Simulation summary

Compound, Symmetry, Case, Method, Remark, Result
monoclinic LiAs3O8, "C2/m, No. 12", -, mBEEF, doubtful: it relaxed to a cell whose proportions differ from the given one's by over 8%, volume 12.6 Å³/atom
URh2Ge2, I4/mmm, +1.6% uniaxial strain along [100], HSE12s, -, density of states within about 0.4 eV of the Fermi level 0.359 states/eV per atom; largest spin moment on one atom 2.111 μB
trigonal ordered VSe1.75S0.25, "P3m1, No. 156", no spin, rVV10, -, density of states within about 0.4 eV of the Fermi level 0.728 states/eV per atom; energy relative to the ferromagnetic start 35.51 meV per V atom
orthorhombic AlCo3Pt, "Imm2, No. 44", on the lattice of PtCu3Al, HSE06, -, net magnetic moment 1.15 μB/atom
C14H18Br2At2N2, P-1, -, HSE06, doubtful, mean electron effective mass 4.20 m_e
InS, Pnnm, +1.5% uniaxial strain along [001], r2SCAN, -, "hole mass (harmonic mean over directions) 0.547 m_e; energy relative to the unstrained cell 1.076 meV/atom; uniaxial stress, positive in tension 0.922 GPa"
cubic Ag3CrS4, "P-43m, No. 215", -, MACE-MPA-0 (machine-learned potential), -, lowest optical phonon at the zone centre (negative if imaginary) 28.98 cm⁻¹
MnNi7, Im-3m, -, MEAM (force field), doubtful: the cell is unstable against strain in DFT, elastic constant C11 109.8 GPa; elastic constant C12 211.0 GPa; elastic constant C44 135.8 GPa
rhombohedral Ru6Ir, "R-3m, No. 166", -, SevenNet-l3i5 (machine-learned potential), -, lowest optical phonon at the zone centre (negative if imaginary) 46.07 cm⁻¹
tetragonal AlLaO, "P4/nmm, No. 129", -, r2SCAN, -, volume 22.6 Å³/atom
monoclinic Zn3Hg2MgSe6, "Cm, No. 8", -, PBEsol, doubtful: the gap is so narrow that the bands may be inverted, hole mass (harmonic mean over directions) 0.122 m_e
Nb2V2Si4As3P, I4mm, -, r²SCAN+SOC, -, volume 15.0 Å³/atom
monoclinic SnZrAg2Y2S8, "C2/m, No. 12", -, MACE-MPA-0 (machine-learned potential), -, volume 24.3 Å³/atom
triclinic C6H22Br4N2Sn, "P-1, No. 2", -, HSE06+D3(BJ), -, mean electron effective mass 0.87 m_e
Co2Rh5Pt, I4/mmm, -, LDA, -, net magnetic moment 0.68 μB/atom
rhombohedral AlNi, "R-3m, No. 166", -, PBEsol+DMFT, -, largest lasting moment of a d shell in the paramagnet 0.043 μB; largest instantaneous moment of a d shell 0.960 μB; mass enhancement of the quasiparticles 1.209
triclinic Li2SOH2, "P1, No. 1", P1 order with 58% unlike pairs, r2SCAN, -, volume 11.3 Å³/atom
orthorhombic NiNbSi, "Imma, No. 74", -, BEEF-vdW, -, volume 13.3 Å³/atom
tetragonal WSbBi, "I4/mmm, No. 139", -0.8% uniaxial strain along [001], vdW-DF-C09, -, density of states within about 0.2 eV of the Fermi level 0.469 states/eV per atom
trigonal LuY3La2O9, "P3m1, No. 156", -0.8% biaxial strain in the (10-10) plane, r2SCAN, -, "energy relative to the unstrained cell 0.667 meV/atom; mean in-plane stress, positive in tension -0.798 GPa"
trigonal ZnCd5SSe5, "P3m1, No. 156", -3% biaxial strain in the (0001) plane, GLLB-SC, -, mean electron effective mass 0.11 m_e
MnFe5CoNi, Immm, +3% biaxial strain in the (001) plane, r²SCAN-L, -, calculated band gap 0.00 eV
Y3PdZn2, P4/mmm, -1.2% uniaxial strain along [001], r2SCAN, -, lattice constant a 3.559 Å; lattice constant c 10.45 Å; density 6.321 g/cm³; mean distance to the nearest neighbour 3.045 Å; shortest distance from Zn to its first shell of neighbours 3.055 Å; longest distance from Zn to its first shell of neighbours 3.559 Å
orthorhombic BeHg5Se5Te, "Pmm2, No. 25", -, HSE12, -, calculated band gap 0.38 eV
tetragonal Ni2MgB2, "I4/mmm, No. 139", -, RPA@PBEsol, doubtful: it includes the strain energy of another functional's geometry, formation energy -0.21 eV/atom
rhombohedral Ni2Co3Pd2, "R3m, No. 160", -3% biaxial strain in the (11-20) plane, EAM (force field), -, "energy relative to the unstrained cell 19.63 meV/atom; mean in-plane stress, positive in tension -8.556 GPa"
orthorhombic CuPbSrO2F2, "Cmcm, No. 63", -, PBEsol, -, density of states within about 0.4 eV of the Fermi level 0.244 states/eV per atom; shear modulus (Hill average) 40.72 GPa; Young's modulus (Hill average) 107.6 GPa; Poisson's ratio (Hill average) 0.321; longitudinal speed of sound in a polycrystal 4.702 km/s; transverse speed of sound in a polycrystal 2.412 km/s
tetragonal NiMnBaP2, "I-4m2, No. 119", -, rMS-RPBEl, -, density of states within about 0.2 eV of the Fermi level 0.398 states/eV per atom
tetragonal Al2Ga2NAs3, "P-4m2, No. 115", -, HSE06, -, calculated band gap 1.17 eV
orthorhombic Ni5Co6Ir, "Cmmm, No. 65", -, PBEsol, -, bulk modulus 242 GPa
trigonal ordered In0.75Al0.25P0.75As0.25, "P3m1, No. 156", -, LDA, -, volume 24.5 Å³/atom
NiAgBr6, C2/m, on the lattice of PdAgBr6, r²SCAN+D3(BJ), -, mean distance to the nearest neighbour 2.434 Å; mean distance from the Ni site to its 6 nearest neighbours 2.410 Å